Calculated properties

| crystal | symmetry | theory | net magnetic moment [μB/atom] |
|---|---|---|---|
| Li(NH3)I | Cmc21 | vdW-DF-cx | 0.00 |
| CaAl2O4 | P21/m | DFT-HSE06 | 0.00 |
| CoNi2ZnN | P4/mmm | DFT-r2SCAN | 0.35 |
| SrMg3Si | P4/nmm | DFT-r2SCAN | 0.00 |
| xenotime-type LuAsO4 | - | DFT-HSE06 | 0.00 |
| YSiCl | P-3m1 | r²SCAN+rVV10 | 0.00 |
| KIO3 | Cm | r²SCAN+rVV10 | 0.00 |
| Ba3SrNb2O9 | P-3m1 | r²SCAN+rVV10 | 0.00 |
| CdIn2SnTe4 | I222 | r²SCAN+rVV10 | 0.00 |
| BaCu2SeS | P4/nmm | DFT-r2SCAN | 0.00 |
| Ir2Al2Ge | P-3m1 | DFT-r2SCAN | 0.00 |
| BaLuTe2 | R-3m | DFT-r2SCAN | 0.00 |